[HSE06 with spin-orbit coupling] NaBiSe2 in P4_12_12: excess of the least direct gap over the band gap by HSE06 with spin-orbit coupling = 0.00 eV, narrowing of HSE06's band gap by spin-orbit coupling = 0.52 eV
[r²SCAN] Mg14Cd7Zn14GeSe34 in Cm, (201) surface (remark: may be polar): surface energy = 0.5 J/m²
[r²SCAN] iron hemiboride in Fddd: bulk modulus = 234 GPa; vs expt.: Fe2B (I4/mcm): bulk modulus 164 GPa
[r²SCAN] Cu5Ga2Al3O10 in C2/m: magnetic moment = 0.0 μB per atom
[r2SCAN+rVV10] Cs2Cu4Te3S12 in R3: density = 3.50 g/cm³, energy above competing phases = 151 meV/atom, cohesive energy = 3.20 eV/atom
[r²SCAN] WNiB in Pnma, (210) slab, spin-unpolarized: surface energy = 3.0 J/m²
[r²SCAN] NbMnCo in Imma, (301) slab: work function = 4.1 eV
[r²SCAN] Hf3NbSi6As2 in P-1: density = 7.90 g/cm³, energy above competing phases = 34 meV/atom, cohesive energy = 5.56 eV/atom, states at Fermi level = 0.17 per eV per atom